First-principles data

Crystal & Space group & Functional & Bulk elastic modulus [GPa] \\
\hline
triclinic Cu$_{2}$WO$_{4}$ & P$\bar{1}$, no. 2 & DFT (r2SCAN) & 61 \\
orthorhombic CuV$_{2}$O$_{6}$ & Pbcn, no. 60 & DFT (PBEsol) & 155 \\
tetragonal LiMg$_{3}$Zr$_{4}$N$_{8}$ & P$\bar{4}$m2, no. 115 & DFT (r2SCAN) & 185 \\
monoclinic Li$_{3}$CdGeP$_{3}$ & Cc, no. 9 & DFT (r2SCAN) & 49 \\
MgTiN2 & I-42d & r2SCAN+rVV10 & 153 \\
BeSO4 & I-4 & r2SCAN+rVV10 & 39 \\
hexagonal Mg$_{2}$NbS$_{2}$F$_{3}$ & P$\bar{6}$m2, no. 187 & DFT (r2SCAN) & 99 \\
tetragonal K$_{3}$BaHf$_{2}$W$_{2}$O$_{12}$ & P$\bar{4}$m2, no. 115 & DFT (r2SCAN) & 190 \\
orthorhombic MgTe$_{2}$ & Pbca, no. 61 & r2SCAN+rVV10 & 42 \\
monoclinic CsTiO(NO$_{3}$)$_{3}$ & P2$_{1}$, no. 4 & r2SCAN+rVV10 & 15 \\
orthorhombic CaMnSiS$_{4}$ & Cmcm, no. 63 & DFT (r2SCAN) & 57 \\
cubic MgCoMo$_{4}$O$_{8}$ & F$\bar{4}$3m, no. 216 & DFT (r2SCAN) & 227 \\
orthorhombic Li$_{2}$CrO$_{3}$ & Fddd, no. 70 & r2SCAN+U & 127 \\
hexagonal YZnSi & P$\bar{6}$m2, no. 187 & DFT (r2SCAN) & 92 \\
tetragonal Nb$_{2}$MoSe & P4/nmm, no. 129 & DFT (PBEsol) & 92 \\
rhombohedral YI$_{3}$ & R$\bar{3}$c, no. 167 & DFT (r2SCAN) & 16 \\
Er3MgHg4 & Im-3m & DFT-LDA & 83 \\
cubic Mn$_{2}$WSi & Fm$\bar{3}$m, no. 225 & DFT (r2SCAN) & 300 \\
cubic Sc$_{3}$TiCo$_{4}$ & Im$\bar{3}$m, no. 229 & DFT (r2SCAN) & 112 \\
tetragonal ScTiH$_{4}$ & P4/mmm, no. 123 & r2SCAN+rVV10 & 112 \\
GaZr3N2 & P63/mmc & DFT (r2SCAN) & 181 \\
tetragonal Th$_{5}$As$_{4}$Se & I4/m, no. 87 & DFT (PBEsol) & 110 \\
tetragonal ZnAl$_{2}$GeN$_{4}$ & I$\bar{4}$2m, no. 121 & DFT (r2SCAN) & 200 \\
SrZn2N2 & P-3m1 & DFT (r2SCAN) & 122 \\
triclinic HgHfV$_{2}$O$_{8}$ & P$\bar{1}$, no. 2 & r2SCAN+U & 162 \\
Y3Cu2AuTe6 & P31m & DFT (r2SCAN) & 54 \\
YAl7N8 & Cm & DFT (r2SCAN) & 188 \\
monoclinic TlLa$_{2}$Mo$_{2}$O$_{8}$(AsO$_{4}$) & C2/c, no. 15 & DFT (r2SCAN) & 79 \\
Tl2NiMnO6 & P21/c & r2SCAN+U & 179 \\
hexagonal W$_{5}$PtC$_{4}$ & P$\bar{6}$m2, no. 187 & DFT (r2SCAN) & 363 \\
Ni2Pt & Immm & DFT (r2SCAN) & 228 \\
rhombohedral InMo(BO$_{3}$)$_{2}$ & R$\bar{3}$, no. 148 & r2SCAN+U & 183 \\